DFT results

At the HSE06 with independent particles level, LuSb3O6 (space group Pc, no. 7) (wavelength: 193) shows an absorption coefficient at 193 nm on HSE06's bands of 70.45 per μm, an electronic permittivity by independent particles on HSE06's bands of 4.80 and a Abbe number on HSE06's bands of 18.9. At the DD-r2SCANH level, Be4B6O12S (space group R3c) shows a theoretical band gap of 9.27 eV. According to r2SCAN+U, BaPrCuFeO5 (space group P4mm) (remark: 4f moments left out) has a magnetic moment of 0.00 μB/atom. According to r2SCAN+rVV10, SnTe2O6 (space group P21/c, no. 14) has a theoretical band gap of 3.94 eV.